| Crystal | Space group | Case | Method | Remark | Indium-115 quadrupole coupling constant eQV_zz/h [MHz] |
|---|---|---|---|---|---|
| bixbyite In2O3 | Ia-3 | vacancy on the indium sublattice paired with a vacancy on the oxygen sublattice, charge 0, spin 1/2, on the In site with 6 O at a mean 2.19 Å, about C1 symmetry, nucleus: In with 6 O at 2.05 to 2.28 Å, 2.28 Å from the atom with the most spin | DD-PBE0 on HSE06 geometries | this charge is never the stable one; the sign means little, as η is near 1 | 204 |